Computed values

Within r²SCAN, the (100) ordered Ga0.6Al0.4Sb surface (#44) (8.7 Å slab) is found to have an average nearest-neighbour interatomic distance of 2.648 Å, a slab thickness between the outermost nuclei of 7.134 Å and a minimum interatomic distance of 2.630 Å. the (11-20) AuScSi surface (#187) (6.3 Å slab) was studied in r²SCAN, where its average nearest-neighbour interatomic distance equals 2.593 Å, its slab thickness between the outermost nuclei equals 4.530 Å and its minimum interatomic distance equals 2.480 Å. the (110) GaSc2N3 surface (#139) (8.8 Å slab) was studied in GGA-PBEsol, where its average nearest-neighbour interatomic distance equals 2.127 Å, its slab thickness between the outermost nuclei equals 6.596 Å and its minimum interatomic distance equals 2.071 Å. Within GGA-PBE, the (10-10) NiPdSi surface (#189) (10.7 Å slab) is found to have an average nearest-neighbour interatomic distance of 2.352 Å, a slab thickness between the outermost nuclei of 9.292 Å and a minimum interatomic distance of 2.283 Å.